Calculated properties

We ran r2SCAN with HSE06 band edges on a Mn substitutional on Sc (Mn$_{\mathrm{Sc}}$) in C-type scandium sesquioxide (Wyckoff position 24d at (0.29, 0, 0.25)) and found that its transition level above valence band (+2/+1) is 0.52 eV, its transition level below conduction band (+2/+1) is 5.18 eV, its transition level above valence band (+1/0) is 2.28 eV, its transition level below conduction band (+1/0) is 3.41 eV, its transition level above valence band (0/-1) is 3.29 eV and its transition level below conduction band (0/-1) is 2.41 eV. When V$_3$WSe$_8$ (Cm, no. 8) is calculated with DFT-HSE06, the theoretical layer band gap is 0.84 eV. When a Cr substitutional on vanadium (Cr$_{\mathrm{V}}$) in strontium metavanadate (C2/m, no. 12) is calculated with DFT-HSE06 (remark: The perfect crystal gains by a distortion that a defect or a carrier set off in another calculation, so it is probably unstable at 0 K, and these numbers are for the undistorted form), the transition level above valence band (+1/0) is 1.48 eV, the transition level below conduction band (+1/0) is 2.52 eV, the transition level above valence band (0/-1) is 2.58 eV and the transition level below conduction band (0/-1) is 1.41 eV. When MnSnSe$_4$ (C2/m, no. 12) is calculated with r2SCAN+rVV10, the exfoliation energy is 18.5 meV/Å², the exfoliation energy is 74 meV/atom, the exfoliation energy from a better stacking is 20.5 meV/Å², the layer states at Fermi level is 0.08 per eV per atom and the layer band overlap is 0.09 eV.